CuAu-ordered GaAlAs<sub>2</sub>, tin dopant on an arsenic site, ordered alloy
functional: DD-RSH-CAM
remark: this charge state isn't settled
distance between Sn and its nearest neighbor Al in the +1 charge state: 2.58 Å
off-center displacement of Sn (charge state +1): 0.15 Å